First-principles data

Crystal & Space group & Method & Formation enthalpy [eV atom⁻¹] \\
\hline
Ge1 La1 Sc1 & I4/mmm & PBEsol & -0.74 \\
anti-K2NiF4-type Ca₄As₂O & - & r2SCAN+rVV10 & -1.98 \\
Ag1 In1 S4 Si1 & I4̄ & r2SCAN & -0.66 \\
H1 O3 P1 Tl1 & P2₁/c & HSE06 & -1.57 \\